Simulation summary

With r2SCAN, we obtain for Al3 Ti1(1 0 1) surface [I4/mmm] (stepped D0₂₂ slab (17.4 Å), surface mesh 5.06 × 7.40 Å with 73° between the cell edges, Ti atom 1.60 Å below the uppermost atom) (remark: r2SCAN probably overstates the clean faces' magnetism) a QTAIM atomic charge of 0.89 e, a d_min(Ti-Al) of 2.699 angstrom and an atomic magnetic moment of 0.50 Bohr magnetons.

With r2SCAN ΔSCF, we obtain for an In atom (neighbours O at 2.04, 2.09, 2.15 and 2.38 Å; H at 1.80 Å; nearest metal In at 3.29 Å; 1.68 Å from the defect) at an O vacancy holding one H (charge +1; as H on metal; the missing O was bonded to 3 In; nearest metals In at 1.7 Å, In at 2.0 Å, In at 3.3 Å, Zn at 3.5 Å and In at 3.6 Å) in amorphous In-Zn oxide (In:Zn = 2:1) (remark: not checked against measurements; a learned potential made the glass; includes a lasting rearrangement of the glass; without the cell's charged background, about 0.2 eV higher per unit of positive charge) an In 3d XPS binding energy shift vs. the mean over In atoms in the defect-free film of -0.11 eV.